| Crystal | Space group | System | Theory | E$_{vac}$ − E$_F$ [eV] |
|---|---|---|---|---|
| Fe4Ir | I4/m | (100) surface | DFT-r2SCAN | 4.2 |
| ThTaB$_4$ | Cmmm | (131)-oriented surface | r²SCAN+rVV10 | 3.7 |
| LaAlSi$_2$ | P$\bar{3}$m1 | (0001)-oriented surface | DFT-r2SCAN | 4.3 |
| Hf$_5$Se$_4$ | I4/m | (110)-oriented surface | DFT-r2SCAN | 3.4 |
| Ti$_2$Mn$_3$Si | P6$_3$/mmc | (21$\bar{3}$0)-oriented surface | DFT-r2SCAN | 3.8 |
| Sc$_{20}$O$_{19}$ | I4/m | (120)-oriented surface | DFT-r2SCAN | 2.2 |
| Ca2Pd3Cu | R-3m | (12-32) surface | r²SCAN+rVV10 | 3.5 |
| LaTiN$_2$ | Pmmn | (101)-oriented surface | DFT-r2SCAN | 2.6 |
| Dy$_2$InGe$_2$ | P4/mbm | (211)-oriented surface | DFT-r2SCAN | 3.9 |
| Sr$_2$Ag$_2$Al | Fdd2 | (100)-oriented surface | DFT-PBEsol | 2.9 |
| LuPdIn | P$\bar{6}$2m | (30$\bar{3}$2)-oriented surface | DFT-r2SCAN | 3.8 |
| Cu2PS4 | I-42m | (101) surface | DFT-r2SCAN | 5.8 |
| NiCuSb2 | P-3m1 | (10-10) surface, no spin | DFT-r2SCAN | 4.6 |
| L12 ZrIr$_3$ | - | (211)-oriented surface | DFT-r2SCAN | 4.5 |
| Hf4GaN2 | P63/mmc | (0001) surface | DFT-r2SCAN | 4.6 |
| Ca11Cu4In9 | Cmmm | (230) surface | r²SCAN+rVV10 | 3.5 |